First-principles data

Calculations on orthorhombic samarium manganite with HSE06 (remark: 4f moments left out) yield a largest absolute integrated magnetization in any Mn atomic sphere of 3.33 Bohr magnetons. Calculations on GaRhO4 (P21/c, no. 14) with HSE06 yield a largest absolute integrated magnetization in any Rh atomic sphere of 0.82 Bohr magnetons and a largest absolute integrated magnetization in any O atomic sphere of 0.20 Bohr magnetons. Calculations on SrV3O7 (Pmmn) with HSE06 yield a largest absolute integrated magnetization in any V atomic sphere of 0.71 Bohr magnetons. With HSE06, we obtain for Ni5(TeO3)4Br2 (C2/c, no. 15) a largest absolute integrated magnetization in any Ni atomic sphere of 1.71 Bohr magnetons. Calculations on Ba4U3O10 (C2, no. 5) with HSE06 yield a largest absolute integrated magnetization in any U atomic sphere of 1.64 Bohr magnetons. With HSE06, we obtain for Li2SrIrF8 (P-1, no. 2) a largest absolute integrated magnetization in any Ir atomic sphere of 0.53 Bohr magnetons. Calculations on FeAl2Cl8 (C2/m, no. 12) with HSE06 yield a largest absolute integrated magnetization in any Fe atomic sphere of 3.63 Bohr magnetons. Calculations on CaMg30NiO32 (P4/mmm, no. 123) with HSE06 yield a largest absolute integrated magnetization in any Ni atomic sphere of 1.69 Bohr magnetons. Calculations on YbCrO3 (ytterbium orthochromite) (Pnma, no. 62) with HSE06 yield a largest absolute integrated magnetization in any Cr atomic sphere of 2.40 Bohr magnetons and a largest absolute integrated magnetization in any Yb atomic sphere of 0.98 Bohr magnetons. In experiments on it, the ordered moment is 2.8 μB (orthorhombic perovskite, for Cr, neutron diffraction). Calculations on Ag2AlTi2S6 (C2/m, no. 12) with HSE06 yield a largest absolute integrated magnetization in any Ti atomic sphere of 0.41 Bohr magnetons. With HSE06, we obtain for Co2PdSi2 (P4/mbm, no. 127) a largest absolute integrated magnetization in any Co atomic sphere of 0.89 Bohr magnetons. Calculations on NiFeO(PO4) (Pnma) with HSE06 yield a largest absolute integrated magnetization in any Fe atomic sphere of 3.94 Bohr magnetons and a largest absolute integrated magnetization in any Ni atomic sphere of 1.72 Bohr magnetons. Calculations on Na2VO(SO4)2 (P212121, no. 19) with HSE06 yield a largest absolute integrated magnetization in any V atomic sphere of 0.73 Bohr magnetons and a largest absolute integrated magnetization in any O atomic sphere of 0.12 Bohr magnetons. Calculations on Ca2Mg2NiAs3 (P63/mmc, no. 194) with HSE06 yield a largest absolute integrated magnetization in any Ni atomic sphere of 0.53 Bohr magnetons. Calculations on Na2TlCdF8 (Pmmm, no. 47) with HSE06 yield a largest absolute integrated magnetization in any F atomic sphere of 0.30 Bohr magnetons. With HSE06, we obtain for Li4MgNi3O8 (P2/c, no. 13) a largest absolute integrated magnetization in any Ni atomic sphere of 0.89 Bohr magnetons and a largest absolute integrated magnetization in any O atomic sphere of 0.17 Bohr magnetons.